DFT results

| Formula | Symmetry | System | Theory | Result | lab value |
|---|---|---|---|---|---|
| Li2AuBi | F-43m | - | PBEsol | enthalpy of formation -0.45 eV atom⁻¹ | - |
| Cl1 H2 Y1 | Cmcm, #63 | - | r2SCAN+rVV10 | average volume per atom 14.4 A^3/atom | - |
| F4 Rb1 Sc1 | Cmc21, #36 | - | r2SCAN | net magnetic moment μ 0.00 Bohr magnetons per atom | - |
| Ca1 H2 O2 | Pmn21, #31 | - | r2SCAN+D3 | density 2.40 g/cm3; energy above the convex hull of competing phases 34 meV per atom | Ca1 H2 O2 (portlandite, P-3m1): density 2.3 g/cm³ |
| Co2 Ge2 Np1 | I4/mmm, #139 | - | r2SCAN | enthalpy of formation -0.45 eV atom⁻¹ | - |
| Ru2 Y1 | Fd-3m, #227 | (100)-oriented surface | r2SCAN | γ_surf 2.12 J/m² | - |
| Co2 Hf1 P2 | Pnma, #62 | - | r2SCAN | net magnetic moment μ 0.31 Bohr magnetons per atom | - |
| Pt2 Rh1 Sc3 Sn3 | P-62m, #189 | - | r2SCAN | enthalpy of formation -1.07 eV atom⁻¹ | - |
| Fe7RhH | Cm | - | r2SCAN | net magnetic moment μ 2.19 Bohr magnetons per atom | - |
| S4 Ta1 Tl3 | I-43m, #217 | - | r2SCAN+rVV10 | enthalpy of formation -0.79 eV atom⁻¹ | - |
| F3 H2 P1 | P1, #1 | - | r2SCAN+D4 | average volume per atom 11.8 A^3/atom | - |
| C2 V1 W1 | P63/mmc, #194 | - | r2SCAN | enthalpy of formation -0.36 eV atom⁻¹ | - |